Computed values

Within revPBE+D3(BJ), a freestanding sheet of Sb2S3 (C2/m) (2-layer) is found to have an ionisation energy of 5.98 eV. Within PBEsol, a neutral vacant tungsten site in Nb2WCN2 (Amm2) (periodic cell with 30 atoms) is found to have a DOS near EF (about ±0.4 eV) of 0.326 states/eV per atom.